r2SCAN predicts that KIF2 (P4/mmm) has a formation energy per atom of -1.9 eV per atom.

r2SCAN predicts that Na2LaAuO3 (P4/mmm, no. 123) has a D_calc of 6.53 g/cm3, an energy above the convex hull of competing phases of 15 meV per atom and an atomisation energy per atom of 4.61 eV per atom.

r2SCAN+rVV10 gives CdPbPo2 (P3m1, no. 156) a shear elastic modulus of 10 GPa and a Young's modulus of elasticity of 28 GPa.

PBE predicts that CsKSn2O3 (R-3m, no. 166) has a volume per atom of 26 Å^3/atom.

PBE gives Sn2(BO3)Br (P321, no. 150) a net spin moment of 0.0 μ_B/atom.

PBE gives Fe3NiP2 (Pmn21, no. 31) a calculated band gap of 0.0 eV.

PBE gives NH4Cl phase III a calculated band gap of 4.9 eV.

r2SCAN gives CoPdGe2 (Pmc21, no. 26) a D_calc of 8.88 g/cm3, an energy above the convex hull of competing phases of 10 meV per atom, an atomisation energy per atom of 4.40 eV per atom and an electronic density of states at the Fermi level N(EF) of 0.15 per eV per atom.

r2SCAN predicts that BaZn2Bi2 (I4/mmm) (no spin) has a formation energy per atom of -0.5 eV per atom.

r2SCAN predicts that Rb2LiLuF6 (Fm-3m, no. 225) has a D_calc of 5.09 g/cm3, an energy above the convex hull of competing phases of 15 meV per atom and an atomisation energy per atom of 4.83 eV per atom.

PBE predicts that monoclinic V6C5 (C2/m, no. 12) has a net spin moment of 0.0 μ_B/atom.

r2SCAN+U gives PbSb2O6-type SrSb2O6 (P-31m) a formation energy per atom of -2.2 eV per atom.